Calculated properties

Crystal	Space group	Theory	Remark	Energy of mixing ΔE<sub>mix</sub> (reference states: BaMgO<sub>2</sub> and BaCdO<sub>2</sub>, both in space group P3121) [meV/atom]
Ba<sub>3</sub>MgCd<sub>2</sub>O<sub>6</sub>	C2, #5	vdW-DF-cx	doubtful: it includes the strain energy of another functional's geometry	0.866
Ba<sub>3</sub>Mg<sub>2</sub>CdO<sub>6</sub>	C2, #5	optPBE-vdW	-	0.689